DFT results

According to DFT-r2SCAN, InRhDy₄ (space group F4̄3m, #216) has a heat of formation of -0.6 eV per atom.

According to DFT-r2SCAN, Cu₅Rh₅Sr₂ (space group Pmmm, #47) has a heat of formation of -0.1 eV per atom.

At the r²SCAN+U level, Rb3WF6 (space group P4/mnc) shows a heat of formation of -2.9 eV per atom.

At the DFT-r2SCAN level, Ti2MnPt (space group P4/mmm) shows a heat of formation of -0.6 eV per atom.